At the GGA-PBEsol level, Cd6ZrO8 (Fm-3m) shows an isotropic aggregate V<sub>P</sub> of 5.048 km/s, a transverse elastic wave velocity in the polycrystal of 2.459 km/s and an elastic Debye temperature θ<sub>D</sub> of 342.9 K. At the HSE06 hybrid DFT level, cubic ordered Y<sub>3</sub>Al<sub>0.5</sub>Ga<sub>0.5</sub>N (Fm-3m, no. 225) shows an isotropic aggregate V<sub>P</sub> of 6.130 km/s, a transverse elastic wave velocity in the polycrystal of 3.785 km/s and an elastic Debye temperature θ<sub>D</sub> of 447.8 K. According to GGA-PBEsol, triclinic AlCuInLiS<sub>3</sub>Te (P1, no. 1) has an isotropic aggregate V<sub>P</sub> of 4.483 km/s, a transverse elastic wave velocity in the polycrystal of 2.305 km/s and an elastic Debye temperature θ<sub>D</sub> of 274.2 K. According to GGA-PBEsol, orthorhombic ordered YIn<sub>0.5</sub>Ga<sub>0.5</sub> (Amm2, no. 38) has an isotropic aggregate V<sub>P</sub> of 4.444 km/s, a transverse elastic wave velocity in the polycrystal of 2.498 km/s and an elastic Debye temperature θ<sub>D</sub> of 282.1 K. At the PET-MAD-S 1.6+D3(BJ) (machine-learned potential) level, LiNbIrIn (F-43m) shows an isotropic aggregate V<sub>P</sub> of 4.906 km/s, a transverse elastic wave velocity in the polycrystal of 2.509 km/s and an elastic Debye temperature θ<sub>D</sub> of 334.8 K. At the GGA-PBEsol level, monoclinic ordered MgSbS<sub>2</sub>Br<sub>0.5</sub>Cl<sub>0.5</sub> (Cm, no. 8) shows an isotropic aggregate V<sub>P</sub> of 4.233 km/s, a transverse elastic wave velocity in the polycrystal of 2.490 km/s and an elastic Debye temperature θ<sub>D</sub> of 291.8 K. At the PET-MAD-S 1.6 (machine-learned potential) level, cubic F<sub>6</sub>GaY (Fm-3m, no. 225) shows an isotropic aggregate V<sub>P</sub> of 6.566 km/s, a transverse elastic wave velocity in the polycrystal of 3.390 km/s and an elastic Debye temperature θ<sub>D</sub> of 441.8 K. At the PET-OMAD-S (machine-learned potential) level, cubic CuPdTi<sub>6</sub> (Pm-3, no. 200) shows an isotropic aggregate V<sub>P</sub> of 5.607 km/s, a transverse elastic wave velocity in the polycrystal of 2.966 km/s and an elastic Debye temperature θ<sub>D</sub> of 398.1 K.